{"compound": "orthorhombic PtSi", "space_group": "Pnma", "system": "Pd(Pt) defect, 1 of 16 replaced", "method": "SevenNet-0 (machine-learned potential)", "substitution energy [eV]": 0.21}
{"compound": "TaWSe4", "space_group": "P-6m2", "system": "I(Se) defect (next to 3 Ta), 1 of 16 replaced", "method": "LDA", "remark": "doubtful: it includes the strain energy of another functional's geometry", "substitution energy [eV]": -0.13}
{"compound": "antiperovskite La3InC", "system": "neutral V(In) defect, 40-atom host supercell, chemical potentials taken from the elemental phases", "method": "PET-OMAD-S (machine-learned potential)", "E_f [eV]": 2.38}
{"compound": "YScSi2O7", "space_group": "C2", "method": "GGA-PBE", "remark": "doubtful: it includes the strain energy of another functional's geometry", "enthalpy of formation [eV atom⁻¹]": -3.15}
{"compound": "Li2VMoO4", "space_group": "P-1", "method": "TPSS", "density of states within about 0.4 eV of the Fermi energy [states/eV per atom]": 0.405}
{"compound": "Rb2BiSbAl2O7", "space_group": "P3m1", "method": "GGA-PBE", "volume per atom [Å³/atom]": 19.3}
{"compound": "VMoN2", "space_group": "P63/mmc", "method": "r²SCAN", "density of states within about 0.2 eV of the Fermi energy [states/eV per atom]": 0.436}
{"compound": "Mg3PAs", "space_group": "Cmme", "method": "GGA-PBEsol", "enthalpy of formation [eV atom⁻¹]": -0.45}
{"compound": "Cd2SSe", "space_group": "P3m1", "system": "(11-20) surface, 8.6 Å film", "method": "revTPSS", "electron affinity χ [eV]": 4.16}
{"compound": "CsRbTeSe4", "space_group": "Cm", "method": "r²SCAN", "unit-cell parameter a [Å]": 11.53, "lattice parameter b [Å]": 8.816, "lattice parameter c [Å]": 5.359}
{"compound": "HfNbCN", "space_group": "R3m", "system": "neutral N(C) defect, 28-atom simulation cell", "method": "GGA-PBEsol", "mean radial displacement of the defect's first coordination shell (positive outward) [Å]": 0.019, "largest displacement magnitude among host-lattice atoms [Å]": 0.031}
{"compound": "Co3Pd(110) slab", "space_group": "Pmmm", "system": "4.1 Å thick layer", "method": "GGA-PBEsol", "net magnetization [μB/atom]": 1.46}
{"compound": "Al6As3SbP2(010) slab", "space_group": "Cm", "system": "18.1 Å thick layer", "method": "GGA-PBEsol", "ionization energy [eV]": 5.13}
{"compound": "BaSrF2I2", "space_group": "P2_1/m", "method": "SevenNet-0 (machine-learned potential)", "compression modulus [GPa]": 17}
{"compound": "galena (PbS)", "space_group": "Fm-3m", "system": "(110) surface, 12.5 Å film", "method": "GGA-PBEsol", "average nearest-neighbor distance [Å]": 2.763, "slab thickness between the outermost nuclei [Å]": 10.41, "shortest interatomic distance [Å]": 2.745}
{"compound": "Pt2In3Ga", "space_group": "P-4m2", "system": "neutral V(In) defect (site 2 of 3), 24-atom host supercell, chemical potentials taken from the elemental phases", "method": "PET-MAD-S 1.6 (machine-learned potential)", "E_f [eV]": 1.65}